At the PBEsol+D3 level, Ga3As2Bi (I-4m2) shows a formation energy from the elements of -0.15 eV atom⁻¹.